Simulation summary

Within r²SCAN-D4//PBE0-D3(BJ), the gas-phase reaction Ga(iPr)3 + HF → Ga(iPr)2F + C3H8 (remark: not checked against measurements; the barrier from the reactants' complex may be much higher) is found to have a HTS − ΣH(separated reactants) at 298 K, one step of -10.0 kJ mol⁻¹.
the gas-phase reaction RuF5 + SiH4 → RuHF4 + SiH3F was studied in CCSD(T)//PBE0-D3(BJ) (remark: not checked against measurements; the reactants first form a complex; oxidative addition wasn't searched), where its HTS − ΣH(separated reactants) at 298 K, one step equals -55.8 kJ mol⁻¹.
the gas-phase reaction Rh(thd)3 + NH3 → Rh(NH2)(thd)2 + Hthd (thd: 2,2,6,6-tetramethyl-3,5-heptanedionato) was studied in ωB97M(2)//PBE0-D3(BJ) (remark: not checked against measurements; the saddle lies below the separated products; a lower saddle may have been missed; the barrier from the reactants' complex may be much higher), where its HTS − ΣH(separated reactants) at 298 K, one step equals 121.3 kJ mol⁻¹.
the protonolysis reaction SiCl4(g) + H2O2(g) → SiCl3OOH(g) + HCl(g) was studied in CCSD(T)//ωB97X-D3(BJ) (remark: the same calculation in ωB97M-V missed its lab check on activation energies), where its H(TS) − H(separated reactants) at 298 K on the singlet (S = 0) surface equals 105.9 kJ mol⁻¹.
Within ωB97M-V//PBE0-D3(BJ), the gas-phase reaction ZnMe(O2CH) → ZnHMe + CO2 (remark: not checked against measurements) is found to have a ΔH‡_298K for a single step of 143.3 kJ mol⁻¹, a one-step activation free energy at 298 K and 1 bar of 142 kJ mol⁻¹, a one-step activation free energy at 500 K and 1 bar of 141 kJ mol⁻¹ and a one-step activation free energy at 700 K and 1 bar of 141 kJ mol⁻¹.
the gas-phase reaction NH2CH2CH2NH2 → CH2CHNH2 + NH3 was studied in rev-vdW-DF2//PBE0-D3(BJ) (remark: the same calculation in ωB97M-V missed its lab check on main-group barriers), where its activation enthalpy ΔH‡ at 298 K, one step equals 263.0 kJ mol⁻¹.
Within CCSD(T)//ωB97X-D3(BJ), the gas-phase addition of HI to MoOF4 to form Mo(OH)F4I (remark: not checked against measurements; its basis overbinds saddles with such heavy atoms, so the barrier is probably too low) is found to have a H(TS) − H(separated reactants) at 298 K on the singlet (S = 0) surface of 121.9 kJ mol⁻¹.
Within CCSD(T)//PBE0-D3(BJ), the gas-phase reaction In(OtBu)3 → In(OH)(OtBu)2 + Me2C=CH2 (remark: not checked against measurements) is found to have a ΔH‡_298K for a single step of 250.5 kJ mol⁻¹.
Within CCSD(T)//PBE0-D3(BJ), the gas-phase reaction SiMe(OMe)3 + NH3 → Si(NH2)(OMe)3 + CH4 (remark: not checked against measurements; the barrier from the reactants' complex may be much higher) is found to have a HTS − ΣH(separated reactants) at 298 K, one step of 210.9 kJ mol⁻¹.
the gas-phase reaction MoHBr3 → MoBr2 + HBr was studied in CCSD(T)//ωB97M-V (remark: not checked against measurements; the program warned about an electronic state; the products need a change of spin), where its ΔH‡_298K for a single step equals 270.0 kJ mol⁻¹.
Within PBE0-D3(BJ), the gas-phase reaction SiH3(NSi2H6) + NH3 → SiH3(NH2) + disilazane (NSi2H6: disilylamido) (remark: not checked against measurements; the barrier from the reactants' complex may be much higher) is found to have a HTS − ΣH(separated reactants) at 298 K, one step of 104.8 kJ mol⁻¹ and an activation entropy ΔS‡ at 298 K and 1 bar, elementary step, referenced to the isolated reactants of -153 J/(mol K).
H + WOCl4 → HCl + WOCl3 (abstraction, gas phase) was studied in r²SCAN-D4//ωB97X-D3(BJ) (remark: the same calculation in ωB97M-V missed its lab check on activation energies; strong spin-orbit coupling is left out), where its activation enthalpy ΔH‡ at 298 K for the doublet pathway from isolated reactants equals -15.7 kJ mol⁻¹.
Within PW6B95-D3(BJ)//ωB97X-D3(BJ), the gas-phase ligand exchange MoH2Cp2 + SiH2Cl2 → MoHCp2Cl + SiH3Cl (remark: not checked against measurements) is found to have a H(TS) − H(separated reactants) at 298 K on the singlet (S = 0) surface of 116.7 kJ mol⁻¹.
Within ωB97M-V//ωB97X-D3(BJ), the gas-phase protolysis Rh(C2H4)2(acac) + HCOOH → Rh(C2H4)2(HCOO) + Hacac (Hacac: acetylacetone (enol), acac: acetylacetonate) (remark: this method missed its lab check on activation energies; the saddle lies below the separated products) is found to have a H(TS) − H(separated reactants) at 298 K on the singlet (S = 0) surface of -7.5 kJ mol⁻¹.
the gas-phase reaction TeH(NEtMe) → Te + HNEtMe was studied in ωB97M(2)//PBE0-D3(BJ) (remark: not checked against measurements; the products need a change of spin), where its ΔH‡_298K for a single step equals 133.7 kJ mol⁻¹.
the gas-phase protolysis Ru(dmpd)2 + HCOOH → Ru(HCOO)(dmpd) + Hdmpd (Hdmpd: 2,4-dimethyl-1,3-pentadiene, dmpd: 2,4-dimethylpentadienyl) was studied in PBE0-D3(BJ)//ωB97X-D3(BJ) (remark: the same calculation in ωB97M-V missed its lab check on activation energies; the saddle lies below the separated products; part of the path wasn't followed, so the barrier may be higher), where its H(TS) − H(separated reactants) at 298 K on the singlet (S = 0) surface equals 32.8 kJ mol⁻¹.
Within PW6B95-D3(BJ)//ωB97X-D3(BJ), the gas-phase reaction MoCp2 + Si(NH2)4 → MoH(NHSi(NH2)3)Cp2 (second reactant: a molecular model of an amino group; surface modeled: silicon nitride) (remark: not checked against measurements) is found to have a Δ‡H at 298 K (triplet PES, referenced to separated reactants) of 144.7 kJ mol⁻¹.
the gas-phase reaction SbH2(nPr) → SbH3 + propene was studied in r²SCAN-D4//PBE0-D3(BJ) (remark: not checked against measurements), where its ΔH‡_298K for a single step equals 216.7 kJ mol⁻¹.
the gas-phase reaction InCl2(OtBu) → InCl2(OH) + Me2C=CH2 was studied in PBE0-D3(BJ) (remark: not checked against measurements), where its ΔH‡_298K for a single step equals 222.5 kJ mol⁻¹ and its single-step entropy of activation, ΔS‡, at 298 K and 1 bar equals 17 J/(mol K).
the gas-phase reaction BH2(nPr) → BH + C3H8 was studied in CCSD(T)//PBE0-D3(BJ) (remark: not checked against measurements), where its ΔH‡_298K for a single step equals 381.6 kJ mol⁻¹.
the gas-phase reaction CrCp2 + HF → CrCpF + CpH was studied in r²SCAN-D4//PBE0-D3(BJ) (remark: not checked against measurements; the saddle lies below the separated products; a ground state's spin is unsure; the products need a change of spin; the barrier from the reactants' complex may be much higher), where its HTS − ΣH(separated reactants) at 298 K, one step equals 69.8 kJ mol⁻¹.
the gas-phase protolysis HfCl4 + N2H4 → Hf(NH2NH)Cl3 + HCl was studied in PW6B95-D3(BJ)//ωB97X-D3(BJ) (remark: the same calculation in ωB97M-V missed its lab check on activation energies; the saddle lies below the separated products), where its H(TS) − H(separated reactants) at 298 K on the singlet (S = 0) surface equals 14.3 kJ mol⁻¹.
Within ωB97M(2)//PBE0-D3(BJ), the gas-phase reaction AlH2Ph → AlH + C6H6 (remark: not checked against measurements) is found to have a ΔH‡_298K for a single step of 306.3 kJ mol⁻¹.
the gas-phase reaction Ta(NMe2)5 + H2O → Ta(NMe2)4(OH) + HNMe2 was studied in r²SCAN-D4//PBE0-D3(BJ) (remark: not checked against measurements; the reactants first form a complex; the barrier from the reactants' complex may be much higher), where its HTS − ΣH(separated reactants) at 298 K, one step equals -17.7 kJ mol⁻¹.
Within RPBE//PBE0-D3(BJ), the gas-phase reaction SiH3Cl → SiHCl + H2 (remark: the same calculation in ωB97M-V missed its lab check on main-group barriers) is found to have an activation enthalpy ΔH‡ at 298 K, one step of 230.0 kJ mol⁻¹.
Within ωB97M-V//ωB97X-D3(BJ), the gas-phase oxidative addition WCp2 + CH3OH → WH(CH3O)Cp2 (remark: this method missed its lab check on activation energies; strong spin-orbit coupling is left out) is found to have a Δ‡H at 298 K (triplet PES, referenced to separated reactants) of 116.7 kJ mol⁻¹.
Within r²SCAN-D4//ωB97X-D3(BJ), the protonolysis reaction Al(C2H5)3(g) + HI(g) → Al(C2H5)2I(g) + C2H6(g) (remark: the same calculation in ωB97M-V missed its lab check on activation energies) is found to have a H(TS) − H(separated reactants) at 298 K on the singlet (S = 0) surface of -23.0 kJ mol⁻¹.
the gas-phase reaction Se(OMe)2 + NH3 → Se(NH2)(OMe) + MeOH was studied in PBE0-D3(BJ) (remark: not checked against measurements; the barrier from the reactants' complex may be much higher), where its HTS − ΣH(separated reactants) at 298 K, one step equals 119.0 kJ mol⁻¹ and its activation entropy ΔS‡ at 298 K and 1 bar, elementary step, referenced to the isolated reactants equals -156 J/(mol K).
the gas-phase reaction Al(N(CH3)2)2(EtCp) → Al(cyclo[C(CH2CH2)CHCHCHCH])(N(CH3)2) + HN(CH3)2 was studied in r²SCAN+rVV10//PBE0-D3(BJ) (remark: the same calculation in ωB97M-V missed its lab check on main-group barriers; a bond opens before this saddle, over an unknown barrier), where its activation enthalpy ΔH‡ at 298 K, one step equals 143.5 kJ mol⁻¹.
Within r²SCAN-D4//PBE0-D3(BJ), the gas-phase reaction BiH3 + NH3 → BiH2(NH2) + H2 (remark: not checked against measurements; the barrier from the reactants' complex may be much higher) is found to have a HTS − ΣH(separated reactants) at 298 K, one step of 154.8 kJ mol⁻¹.
Within ωB97M(2)//PBE0-D3(BJ), the gas-phase reaction TiCp(OMe)3 + NH3 → Ti(NH2)(OMe)3 + CpH (remark: not checked against measurements; the barrier from the reactants' complex may be much higher) is found to have a HTS − ΣH(separated reactants) at 298 K, one step of 132.5 kJ mol⁻¹.
the vapor-phase conversion of Rh(CH2CHCH2)(CO)2 into RhH(CH2CHCH2)(SiHCl2)(CO)2 via SiH2Cl2 oxidative addition was studied in r²SCAN-D4//ωB97X-D3(BJ) (remark: the same calculation in ωB97M-V missed its lab check on activation energies; part of the path wasn't followed, so the barrier may be higher; a lower saddle may exist), where its H(TS) − H(separated reactants) at 298 K on the singlet (S = 0) surface equals -4.5 kJ mol⁻¹.